DFT results

| Formula | Symmetry | Theory | Calculated band-gap energy [eV] |
|---|---|---|---|
| Nb3Se2 | R-3m | HSE | 0.00 |